Simulation summary

A Pb-on-Bi substitution (Pb_Bi) (site 2 of 2) in Ag2Bi2O2SSe (space group #99) (1 in every 8 substituted) was studied in r²SCAN+rVV10 (remark: doubtful: it includes the strain energy of another functional's geometry), where its substitution energy E_sub equals 0.31 eV.
A (100) slab of BaRuRhP2 (space group #119) (5.9 Å thick) was studied in r²SCAN, where its mean nearest-neighbour (NN) spacing equals 2.500 angstrom, its vertical distance between the film's topmost and bottommost nuclei equals 4.098 angstrom and its min. internuclear distance equals 2.255 angstrom.
Within HSE06, In2AsPS6 (space group Imm2) is found to have a ΔHf of -0.18 eV atom⁻¹.
A (101)-oriented slab of ZrTiAg (~10 Å thick) was studied in PBEsol+DMFT, where its largest local d moment surviving at long times in the paramagnet equals 0.555 μ_B, its largest instantaneous d-electron local moment equals 1.760 μ_B and its ratio of the quasiparticle effective mass to the band mass equals 1.173.